orthorhombic Ba2SnO4 (dibarium stannate) (Fddd, no. 70) by MACE-MPA-0 (machine-learned potential) → lowest zone-center optical phonon frequency (negative if imaginary) 49.49 cm-1
trigonal GeGaPSe (P3m1, no. 156) by BLYP+D3 → lowest zone-center optical phonon frequency (negative if imaginary) 63.30 cm-1
orthorhombic niobium molybdenum boride NbMoB (Cmcm, no. 63) by PET-OMat-S (machine-learned potential) → lowest zone-center optical phonon frequency (negative if imaginary) 151.5 cm-1
cubic Co-Cu compound CoCu3 (Pm-3m, no. 221) by PET-OMat-S (machine-learned potential) → lowest zone-center optical phonon frequency (negative if imaginary) 167.2 cm-1
trigonal B2PAs (P3m1, no. 156), (0001) biaxial strain, ε = +1.2% by GGA-PBEsol → lowest zone-center optical phonon frequency (negative if imaginary) 168.4 cm-1, ε∞ (isotropic average) 9.522, static refractive index n(0) averaged over directions 3.086, Δn (ne − no) 0.083
Sr3Au2Zn2As4 (P-3m1) by PET-MAD-S 1.6 (machine-learned potential) → lowest zone-center optical phonon frequency (negative if imaginary) 35.73 cm-1
CoCuAl (I4mm) by PET-OMat-S (machine-learned potential) → lowest zone-center optical phonon frequency (negative if imaginary) 196.7 cm-1
monoclinic indium gallium phosphide InGa4P5 (Cm, no. 8) by MACE-MPA-0 (machine-learned potential) → lowest zone-center optical phonon frequency (negative if imaginary) 69.27 cm-1
tetragonal La-Ni-Mn-Ga compound La2Ni3MnGa4 (P-4m2, no. 115) by PET-OMat-S (machine-learned potential) → lowest zone-center optical phonon frequency (negative if imaginary) 49.86 cm-1
FeNiAl2 (P4/mmm) by EAM (force field) → lowest zone-center optical phonon frequency (negative if imaginary) 160.9 cm-1
rhombohedral AgF2H (R-3m, no. 166), under 8 GPa by GGA-PBEsol → lowest zone-center optical phonon frequency (negative if imaginary) 48.69 cm-1, ε∞ (isotropic average) 3.573, static refractive index n(0) averaged over directions 1.890
rhombohedral Pb3CdS2Se2 (R3m, no. 160) by PET-OMAD-S (machine-learned potential) → lowest zone-center optical phonon frequency (negative if imaginary) 38.03 cm-1